Calculated properties

| crystal | symmetry | system | method | lowest optical phonon at the zone centre (negative if imaginary) [cm⁻¹] |
|---|---|---|---|---|
| hexagonal ordered W0.5Mo0.5Se2 | P-6m2 | +1.5% equibiaxial strain in (0001) | PBE+D3(BJ) | 27.83 |